{"compound": "monoclinic HfO2", "space_group": "No. 14", "system": "Sr dopant on a Hf site neighboring an O vacancy defect, most stable geometry for each charge state", "method": "DD-r2SCAN", "remark": "not checked against measurements", "V_rel (q = -2, E_F = VBM) [Å^3]": 11.4, "relaxation volume for q = -2, E_F at the CBM [Å^3]": 8.9, "change in formation energy per unit tensile biaxial strain in the (001) plane for charge state -2 with the Fermi level at the valence band maximum [meV/%]": -260, "strain sensitivity of the charged-state formation energy at the VBM, q = -2, uniaxial tensile stress along [100], signed per unit tensile strain [meV/%]": -136}